Task: estimate the DD-PBE0 on HSE06 geometries result for the F-H pair (F_O–H_i) in sinoite (Si2N2O) (charge -1, spin 1/2, about Cs symmetry, nucleus: O with 2 Si at 1.63 Å, 3.66 Å from the atom with the most spin) (remark: this charge is never the stable one).
Answer: Fermi contact hyperfine coupling a_iso of ¹⁷O -3.60 MHz, axial component of the ¹⁷O hyperfine tensor, (A∥ − A_iso)/2 -1.66 MHz, nuclear quadrupole coupling constant of ¹⁷O -5.11 MHz and Voronoi spin population of the atom 0.009 electrons

Task: estimate the r²SCAN result for interstitial K in C (Fd-3m) (remark: the spin is unsure; a lower state may be missing).
Answer: no. of unpaired electrons for defect charge +1 2, no. of unpaired electrons for defect charge 0 1, local magnetic moment on the K atom in charge state +1, within its PAW sphere 0.51 Bohr magnetons and local magnetic moment on the K atom in charge state 0, within its PAW sphere 0.28 Bohr magnetons

Q: What does r²SCAN give for layered hexagonal GaN alloyed with Ca and Si (12.5% and 12.5% of the cation sublattice, respectively), flat layers imposed (fully relaxed, single Ga36Ca6Si6N48 SQS) (remark: the same calculation in HSE06 missed its lab check)?
A: The computed VBM–CBM gap (counting any defect levels) is 1.53 eV.

Q: What does HSE give for interstitial oxygen in amorphous indium zinc oxide (In:Zn = 1:3) (averaged across sites, EF at the CBM, relative to half the O2 energy) (remark: a learned potential made the glass; not checked against measurements, and a related check on crystals missed)?
A: The formation energy of the defect in the 0 charge state is 0.84 eV and the formation energy of the defect in the -2 charge state is -0.23 eV.